Simulation summary

Calculations on near-interfacial V_O defect containing 2 added F atoms, a-Al$_{2}$O$_{3}$ on a-InGaZnO$_{4}$ (depth in a-Al$_{2}$O$_{3}$ = 5.1 Å, relative to interface 1) with r2SCAN (remark: one site in one model; a nearby site is lower; a lower state of another sort isn't counted; a lower structure may be missing; not checked against measurements) yield a binding energy (positive if bound) relative to 2 free F atoms (Fermi level at the VBM of amorphous InGaZnO4) of 7.37 eV, a binding energy (positive if bound) relative to 2 free F atoms (Fermi level at mid-gap of amorphous InGaZnO4) of 8.88 eV and a binding energy (positive if bound) relative to 2 free F atoms (Fermi level at the CBM of amorphous InGaZnO4) of 10.39 eV.